r²SCAN+rVV10 predicts that Sc5Bi4Te in I4/m has a shear modulus μ of 39 GPa and an E-modulus of 99 GPa. r2SCAN gives the neutral point defect V_Cu in tetragonal CuHgSe2 in I-42d a change in net magnetic moment per vacancy of 0.00 Bohr magnetons.